Simulation summary

[SevenNet-0+D3(BJ) (machine-learned potential)] ZnCdMg6O8 (space group P4/mmm), N(O) defect (next to 6 Mg), 1/16 substitution: energy of substitution = 4.46 eV
[GGA-PBEsol] GaInNAs (space group I2_12_12_1), Al(In) defect, 1/8 substitution (remark: doubtful: it includes the strain energy of another functional's geometry): energy of substitution = -1.15 eV
[PET-OMAD-S+D3(BJ) (machine-learned potential)] Y3Sc2InN6 (space group P3m1), Hf substituting for Y (site 3 of 3), 1 in 9: energy of substitution = -0.70 eV
[GGA-PBE] α-quartz SiO2 (space group P3121), F substituting for O, 1 in 18: energy of substitution = 2.93 eV